compound, space group, system, method, relative energy taking the Cmcm atomic ordering with 56% unlike-species pairs as zero [meV/atom]
Ti3Ag3Au, "Cmcm, No. 63", "Cmcm site ordering, fraction of unlike pairs = 44%", MACE-MPA-0 (machine-learned potential), -10.09